DFT results

La2FeAlO6 [C2/m], cadmium at the iron position, on 1 of 4 sublattice sites by HSE06 hybrid DFT (remark: not the ground state; doubtful: two programs disagree under PBEsol) → total magnetization of the cell 14 μB